Calculated properties

At the HSE06 on r2SCAN geometries level, a Zn atom (bonded to 4 O at 1.88 to 2.05 Å) in glassy InGaZnO$_{4}$ (defect-free, quenched sample 4) (remark: such values missed their lab check; a learned potential made the glass) shows a C_Q(⁶⁷Zn) of -23.9 MHz.

According to ωB97M-V//r2SCAN+rVV10, the reaction SiMe2(NMe2)2 → SiMe2(NMe2)* + NMe2* (SiMe2(NMe2)2 = bis(dimethylamino)dimethylsilane) on amorphous TiO2 with 4.1 OH per nm² (1.46 nm² cell) (remark: not checked against measurements; one patch of a glass that a learned potential made) has a ΔE$_{rxn}$ (separated reactants → adsorbed products, surface annealed) of -1.42 eV.

At the PBE0-D3(BJ)//ωB97X-D3(BJ) level, the metathesis reaction HfI$_{4}$ + SiH$_{2}$Cl$_{2}$ → HfClI$_{3}$ + SiH$_{2}$ClI in the gas phase (remark: not checked against measurements) shows an enthalpy of activation at 298 K (singlet pathway, from separated reactants) of 68.4 kJ/mol.

At the GGA-PBEsol level, randomly placed interstitial O atoms in Al3Nb (I4/mmm) (D022 structure, 3.1 per 100 lattice sites) shows a root mean square deviation (RMSD) of atomic positions from the lattice sites of 0.06 angstrom, a largest principal strain against the perfect crystal at equal volume (in any cell, uncertain by up to 2 points) of 0.7 %, an average number of aluminum atoms coordinating an interstitial of 4.6 and an average number of niobium atoms coordinating an interstitial of 1.